Simulation summary

| Compound | Space group | System | Theory | Remark | Result |
|---|---|---|---|---|---|
| Pt₂S₂SeTe | P3m1, trigonal | - | DFT (LDA) | doubtful: it includes the strain energy of another functional's geometry | formation energy per atom -0.4 eV/atom |
| TiTaMo₂ | Imm2, orthorhombic | (010)-oriented surface, 4.4 Å film | DFT-PBEsol | - | specific surface energy 2.7 J m⁻² |
| YbMg2Sb2 | P-3m1 | - | r²SCAN+D3(BJ) | doubtful: it includes the strain energy of another functional's geometry | formation energy per atom -0.9 eV/atom |
| cadmium metaarsenate | P3̄1m, trigonal | - | DFT-PBEsol | - | formation energy per atom -1.4 eV/atom |